Mn grain-boundary diffusion in the Σ = 11 (332)[1-10] symmetric tilt GB of FCC Cu was studied in PBEsol (remark: the same calculation in r2SCAN missed its lab check; may depend on the cell's width), where its minimum activation energy over directions, referenced to bulk diffusion equals -0.68 eV and its effective boundary activation energy with segregation, Qgb + E_seg, minus the bulk activation energy (lowest-Q direction) equals -0.83 eV.
Within r2SCAN, P diffusion along the (21-31) twin boundary in hcp Ru (remark: this method missed its lab check; may depend on the cell's width) is found to have a minimum activation energy over directions, referenced to bulk diffusion of -2.17 eV and an effective boundary activation energy with segregation, Qgb + E_seg, minus the bulk activation energy (lowest-Q direction) of -4.17 eV.